{"formula": "Ni8Cu3 (1 0 0)", "sg": "C2/m, monoclinic", "case": "11.3 Å thick", "xc": "DFT (PBEsol)", "specific surface energy [J m-2]": 2.70}
{"formula": "BaMgGaSn2", "sg": "I-4m2", "case": "(100) surface, 9.4 Å film", "xc": "PET-OMAD-S (machine-learned potential)", "specific surface energy [J m-2]": 0.52}
{"formula": "Mg2HgS3 (0 1 0)", "sg": "Fdd2, orthorhombic", "case": "6.1 Å thick", "xc": "DFT (PBEsol)", "specific surface energy [J m-2]": 0.47}
{"formula": "Rh5InAl4", "sg": "P4/mmm", "case": "(110) surface, 8.4 Å film", "xc": "DFT (r2SCAN)", "specific surface energy [J m-2]": 1.95}
{"formula": "SrLa4Ag5 (1 1 0)", "sg": "P4/mmm, tetragonal", "case": "10.7 Å thick", "xc": "hybrid DFT (HSE06)", "remark": "doubtful: it includes the strain energy of another functional's geometry", "specific surface energy [J m-2]": 0.74}
{"formula": "Ca2Pd6Si (0001)", "sg": "R-3m, rhombohedral", "case": "20.2 Å thick", "xc": "HISS", "remark": "doubtful: it includes the strain energy of another functional's geometry", "specific surface energy [J m-2]": 1.23}
{"formula": "Y6Al2C (1 1 1)", "sg": "Fm-3m, cubic", "case": "22.1 Å thick", "xc": "HISS", "remark": "doubtful: it includes the strain energy of another functional's geometry", "specific surface energy [J m-2]": 1.05}
{"formula": "Ir8Co", "sg": "I4/mmm", "case": "(110) surface, 11.4 Å film", "xc": "DFT (PBEsol)", "specific surface energy [J m-2]": 3.25}